We ran PBEsol on Mg2SnS3 [P-3m1] and found that its effective mass of electrons is 0.38 mₑ. We ran PBE+D3(BJ) on MgAlSe2I [P2/m] and found that its arithmetic mean of the Voigt and Reuss shear moduli is 15.47 GPa, its Young's modulus E in the Hill approximation is 40.63 GPa, its ν (Hill average) is 0.313, its polycrystalline longitudinal elastic wave velocity v_l is 3.724 km/s and its polycrystalline transverse sound velocity is 1.942 km/s. We ran LAK on PtAgCu2 [P2/m] (+2% biaxial strain in the (001) plane) and found that its near-Fermi-level density of states (DOS, window half-width ≈ 0.2 eV) is 0.290 states/eV per atom and its Fermi velocity averaged over the Fermi surface is 8.507 10⁵ m/s. When Al2NP [P3m1] is calculated with LDA, the lowest zone-center optical phonon frequency (negative if imaginary) is 146.7 1/cm.